First-principles data

[r2SCAN] Cr1 O2 Sr1 (space group P4/mmm), +2% isotropic strain within the (100) plane: maximum local spin moment = 3.386 μ_B, strain energy = 7.696 meV per atom, average of the two in-plane principal stresses (tension taken as positive) = 4.589 GPa
[LDA] NpCuS2 (space group P21/c): maximum local spin moment = 3.415 μ_B
[N12] Al1 Co1 Mn2 (space group F-43m), +1.5% isotropic strain within the (110) plane (remark: doubtful): maximum local spin moment = 2.191 μ_B, strain energy = 6.189 meV per atom, average of the two in-plane principal stresses (tension taken as positive) = 5.976 GPa
[HSE06] Ni1 Sn2 U2 Zn1 (space group P-6m2), +3% isotropic strain within the (0001) plane (remark: doubtful: the result may have an error that comes from the set-up or the analysis): maximum local spin moment = 2.402 μ_B